DFT results

Within transition-state theory on optB88-vdW//r2SCAN+rVV10, Co(CO)3(NO) adsorbed on a full inhibitor layer of butanethiol (bound by BuSH → C4H9S* + ½ H2; 6.1 per nm²), less one molecule per cell, on clean (111) facet of Cu (1.48 nm² surface unit cell, gas-phase pressure of 10 Pa) (remark: not checked against measurements; with estimated vibrations) is found to have a log10 θ_eq of the intact molecule at 250 °C, neglecting reactions of -7.4.

Within transition-state theory on optB88-vdW//r2SCAN+rVV10, AlCl3 adsorbed on a full inhibitor layer of aniline (bound by aniline → C6H6N* + ½ H2; 2.7 per nm²) on clean (110) facet of W (1.48 nm² surface unit cell, gas-phase pressure of 10 Pa) (remark: not checked against measurements; with estimated vibrations) is found to have a log10 θ_eq of the intact molecule at 250 °C, neglecting reactions of 0.0.